When the ligand redistribution SnCl2(g) + SiH2I2(g) → SnClI(g) + SiH2ClI(g) is calculated with ωB97X-D3(BJ), the length of the new tin–iodine bond in the first reaction product is 2.67 angstrom, the Mayer bond order between the newly bonded Sn and I atoms in the first product is 1.12, the q_Hirshfeld(Sn) in product 1 is 0.42 e, the length of the new silicon–chlorine bond in the second reaction product is 2.04 angstrom, the BO_Mayer(Si–Cl) of the new bond in product 2 is 1.18 and the Hirshfeld charge of the silicon atom in the second product is 0.30 e.